[PBE+D3(BJ)] Bi2OSCl2 in P-4m2, No. 115: conduction-band effective mass = 0.28 m0
[PBE+D3(BJ)] Al4AsSb3 in P-43m: conduction-band effective mass = 0.18 m0
[TPSS] K5PS4Cl2 in Amm2, No. 38: conduction-band effective mass = 1.40 m0
[PBEsol] Pb2ZrTiO6 in P4/mmm, at 2.5 GPa (remark: doubtful): conduction-band effective mass = 0.27 m0
[PBE] CaMnO3 in I4/mcm, No. 140 (remark: doubtful): conduction-band effective mass = 0.37 m0
[PW91] SnBiSbTe4, freestanding sheet, strained +3% along both in-plane axes: conduction-band effective mass = 0.10 m0
[r2SCAN] Sc2BN3 in P-3m1, No. 164: conduction-band effective mass = 0.35 m0
[PBEsol] matlockite-type SrFBr, +5.4% shear deformation between [001] and [110]: conduction-band effective mass = 0.51 m0
[r2SCAN] Mg5Se2Te3 in R3m, No. 160: conduction-band effective mass = 0.22 m0
[PBE] BaPbTiSnO6 in P4_2/mmc, No. 131, -0.8% [001] uniaxial strain: conduction-band effective mass = 0.70 m0
[PBE] MgLaScO4 in I4mm: conduction-band effective mass = 0.61 m0
[PBEsol] MgZn2Se3 in P3m1: conduction-band effective mass = 0.11 m0
[GFN1-xTB (tight binding)] WMoSSe3 in Pmn2_1, No. 31, under biaxial strain of -1% in the (010) plane: conduction-band effective mass = 0.88 m0
[r2SCAN] Hf3TiO8 in Cmmm: conduction-band effective mass = 1.53 m0
[PBE] K5AgS3 in P-62m, No. 189, under biaxial strain of +0.5% in the (0001) plane: conduction-band effective mass = 0.32 m0
[LDA] CuHFCl in R3m, No. 160, under biaxial strain of +1% in the (0001) plane: conduction-band effective mass = 0.35 m0
[LDA (VWN)] PbTiO3 in Pm-3m, at 5 GPa (remark: doubtful): conduction-band effective mass = 0.60 m0
[PBEsol] Ba2HfZrO6 in Fm-3m, No. 225, P = 3 GPa: conduction-band effective mass = 0.46 m0
[LDA] double perovskite Rb2AgSbCl6: conduction-band effective mass = 0.35 m0
[optB88-vdW] Ga2SeS in P3m1, No. 156, biaxially strained by -4.5% in the (0001) plane, cell otherwise fixed (remark: doubtful): conduction-band effective mass = 0.45 m0
[LDA] Ga5AlP5As in Cm, +0.5% biaxial strain in the (001) plane (remark: doubtful): conduction-band effective mass = 0.24 m0
[LDA] Cs2Tl2I3Cl3 in R3m, No. 160, under biaxial strain of -1% in the (0001) plane: conduction-band effective mass = 0.20 m0
[rev-vdW-DF2] Al2NP in P-6m2: conduction-band effective mass = 0.15 m0
[PBE] Pb2BiNbO6 in Pmm2, No. 25: conduction-band effective mass = 0.58 m0